DFT results

GFN1-xTB (tight binding) predicts that Ga₄Al₄P₇As in P3m1 (ε_[0001] = -0.5%, uniaxial) has an energy relative to the unstrained cell of 0.223 meV/atom and a uniaxial stress, positive in tension of -0.642 GPa.
GGA-PBE gives GaBAsSb in Pmm2 (+3% uniaxial strain along [100], other dimensions held) an energy relative to the unstrained cell of 7.372 meV/atom and a uniaxial stress, positive in tension of 3.655 GPa.
GFN1-xTB (tight binding) gives BN in P-6m2 (+3% biaxial strain in the (0001) plane) an energy relative to the unstrained cell of 51.19 meV/atom and a mean in-plane stress, positive in tension of 27.64 GPa.
MACE-MPA-0 (machine-learned potential) predicts that a nanosheet of Hf₃S₂Se₂Te₂ (biaxial in-plane strain ε = +1%) has an energy relative to the unstrained cell of 1.639 meV/atom and a mean in-plane stress, positive in tension of 0.624 N/m.
PET-OMat-S (machine-learned potential) gives Cs₄HfZrI₁₂ in R3̄m (biaxially strained by +2% in the (101̄0) plane) an energy relative to the unstrained cell of 1.549 meV/atom and a mean in-plane stress, positive in tension of 0.235 GPa.
EAM (force field) predicts that Co₃Ag in Pmmm (biaxially strained by +1.5% in the (001) plane) has an energy relative to the unstrained cell of 3.342 meV/atom and a mean in-plane stress, positive in tension of 2.781 GPa.
GGA-PBE gives Ni8GeSi7 in Pm (+4.5% uniaxial strain along [100]) (remark: doubtful) an energy relative to the unstrained cell of 6.164 meV/atom.
PET-OMAD-S (machine-learned potential) gives GaScO₃ in R3c (under uniaxial strain of +1.6% in the [112̄0] direction, other dimensions fixed) an energy relative to the unstrained cell of 2.628 meV/atom and a uniaxial stress, positive in tension of 4.907 GPa.
PET-OMat-S (machine-learned potential) predicts that LiLa₄AuO₈ in Cmmm (ε_[001] = +4.5%, uniaxial) has an energy relative to the unstrained cell of 20.64 meV/atom and a uniaxial stress, positive in tension of 9.832 GPa.
EAM (force field) predicts that PtAu in P4/mmm (biaxially strained by -1% in the (110) plane) has an energy relative to the unstrained cell of 2.066 meV/atom and a mean in-plane stress, positive in tension of -2.069 GPa.
GFN1-xTB (tight binding) gives InGa₅As₆ in P3m1 (ε_[0001] = -2%, uniaxial) an energy relative to the unstrained cell of 3.361 meV/atom and a uniaxial stress, positive in tension of -2.160 GPa.
WC predicts that thallium iodide in Fm3̄m ((001) biaxial strain, ε_∥ = +1%, ε_⊥ = 0) has an energy relative to the unstrained cell of 1.522 meV/atom and a mean in-plane stress, positive in tension of 0.581 GPa.
PET-OMat-S (machine-learned potential) gives ceria (CeO₂) in Fm3̄m (ε_[110] = -2%, uniaxial) an energy relative to the unstrained cell of 2.762 meV/atom and a uniaxial stress, positive in tension of -3.295 GPa.
PET-OMAD-S (machine-learned potential) predicts that SnSi₁₁ in Cm (ε_[001] = -2.25%, uniaxial) has an energy relative to the unstrained cell of 4.250 meV/atom and a uniaxial stress, positive in tension of -2.886 GPa.
GGA-PBE predicts that a sheet of GeS (+0.5% biaxial strain in its plane) (remark: doubtful: it relaxed to a cell whose proportions differ from the given one's by over 8%) has an energy relative to the unstrained cell of 0.262 meV/atom and a mean in-plane stress, positive in tension of 0.214 N/m.
Tersoff (force field) gives 4H-SiC in P63mc (-0.5% biaxial strain in the (10-10) plane) an energy relative to the unstrained cell of 0.917 meV/atom and a mean in-plane stress, positive in tension of -2.940 GPa.
PET-MAD-S 1.6 (machine-learned potential) predicts that CoNi2Si6 in P-3m1 (+0.75% biaxial strain in the (0001) plane) has an energy relative to the unstrained cell of 1.467 meV/atom and a mean in-plane stress, positive in tension of 2.378 GPa.
r²SCAN predicts that In₄TeSe₂S in Fmm2 (biaxially strained by -2% in the (001) plane) has an energy relative to the unstrained cell of 4.566 meV/atom and a mean in-plane stress, positive in tension of -1.260 GPa.
rigid-ion Morse (force field) gives ordered Mg₀.₅Zn₀.₅O in I4̄2d (biaxially strained by -0.5% in the (100) plane) an energy relative to the unstrained cell of 0.132 meV/atom and a mean in-plane stress, positive in tension of -0.364 GPa.
SevenNet-l3i5 (machine-learned potential) predicts that Ta₂VSi₆ in C222 (biaxially strained by +1.5% in the (001) plane) has an energy relative to the unstrained cell of 5.093 meV/atom and a mean in-plane stress, positive in tension of 3.807 GPa.
SevenNet-l3i5 (machine-learned potential) predicts that bismuth ferrite in R3c (biaxially strained by +1% in the (101̄0) plane) has an energy relative to the unstrained cell of 1.059 meV/atom and a mean in-plane stress, positive in tension of 1.294 GPa.
GGA-PBEsol gives niobium arsenide in I4₁md (biaxially strained by -2.4% in the (001) plane) (remark: doubtful) an energy relative to the unstrained cell of 18.33 meV/atom.
PET-OMat-S (machine-learned potential) gives InGaAl₂O₆ in Cm (ε_[001] = +0.5%, uniaxial) (remark: doubtful: it relaxed to a cell whose proportions differ from the given one's by over 8%) an energy relative to the unstrained cell of 0.137 meV/atom and a uniaxial stress, positive in tension of 0.705 GPa.
GGA-PBEsol predicts that Hg₂Mg₃S₄Se in R3m (biaxially strained by -1% in the (0001) plane) has an energy relative to the unstrained cell of 1.371 meV/atom and a mean in-plane stress, positive in tension of -0.869 GPa.